Computed values

1. Ag6I5Cl [No. 156]: r2SCAN+rVV10 ΔEf -0.31 eV atom⁻¹
2. potassium thallium indium chloride K3TlIn2Cl6 [No. 12]: r2SCAN+rVV10 average QTAIM charge of K 0.85 e, average QTAIM charge of Tl 0.72 e, average QTAIM charge of In 0.78 e, average QTAIM charge of Cl -0.80 e
3. potassium beryllium hydride KBe2H5 [No. 5]: r²SCAN first-neighbor distance r(Be–H) 1.40 angstrom, first-neighbor distance r(K–H) 2.60 angstrom
4. yttrium copper fluoride YCuF6 [No. 148]: r²SCAN elastic constant C15 -12.1 GPa
5. francium zinc iodide Fr2Zn3I8 [No. 8]: r2SCAN+rVV10 E_hull 1 meV per atom, theoretical density 5.19 g/cm³, SOC-corrected formation energy -1.013 eV atom⁻¹
6. Ti-Mn-Fe compound Ti3Mn2Fe [No. 123]: r²SCAN color coordinate L* 74, CIE 1976 a* coordinate 1, CIELAB b* -1, CIELAB chroma C* 2
7. Cu-Ag-Zn compound CuAg8Zn2 [No. 12]: r²SCAN ε′(633 nm) -18, imaginary part of the relative permittivity at 633 nm 2.5
8. PbCdSe2O6 [No. 148]: r2SCAN shifted to the HSE06 gap+SOC n(E ⊥ c) at 589 nm 2.17, refractive index nc at 589 nm 2.04